According to RPA@r²SCAN, SnCoGe (F-43m) has a formation energy per atom of 0.01 eV per atom.